DFT results

Task: estimate the MACE-MPA-0 (machine-learned potential) result for Lu2Bi4O9 (No. 12).
Answer: bulk modulus 84 GPa

Task: estimate the DFT-r2SCAN result for Y3MnAl3SiGe (No. 174) (magnetic moments reversed on every other (10-10) plane).
Answer: calculated band gap 0.00 eV